DFT results

Calculations on O vacancy with 2 added H atoms near the amorphous SiO2/amorphous InGaZnO4 interface (in the amorphous SiO2, 0.3 Å away from interface 1) with hybrid DFT (HSE06) (remark: one site in one model; the passivant doesn't stay bonded at the defect; its depth differs with its charge; this method missed its lab check) yield a defect level (+4/+2) above EV of a-InGaZnO4 of 1.56 eV. Calculations on V_O plus 2 N replacing 2 neighboring O, near the a-Al2O3/a-InGaZnO4 heterointerface (in the amorphous Al2O3, 0.4 Å away from interface 2) with HISS (remark: one site in one model; a metastable level in HSE06; the defect moves or rebonds away from this site; includes a wider rearrangement of the stack; the same calculation in HSE06 missed its lab check) yield a defect level (+1/0) above EV of a-InGaZnO4 of 3.41 eV.